First-principles data

Crystal & Space group & Case & Functional & Remark & Fermi contact hyperfine coupling a$_{iso}$ of ¹⁷O [MHz] & b(¹⁷O) in A∥ = a + 2b [MHz] & ¹⁷O quadrupole coupling constant [MHz] & Voronoi spin population of the atom [electrons] \\
\hline
alpha-quartz SiO$_2$ & - & P substituting for Si complexed with B substituting for Si, charge -1, spin 1/2, about C1 symmetry, nucleus: O with 1 B at 1.49 Å and 1 P at 1.60 Å, 1.6 Å from the atom with the most spin & PBEsol on HSE06 geometries & this charge is never the stable one & -82.1 & -33.5 & -6.32 & 0.189 \\
monoclinic HfO2 & P21/c & C on O's site next to N on O's site, charge +2, spin 1/2, on the O site with 3 Hf at a mean 2.08 Å and the O site with 3 Hf at a mean 2.08 Å, about C1 symmetry, nucleus: O with 4 Hf at 2.11 to 2.32 Å, 3.52 Å from the atom with the most spin & PBEsol on HSE06 geometries & - & -6.06 & -1.82 & -0.62 & 0.013 \\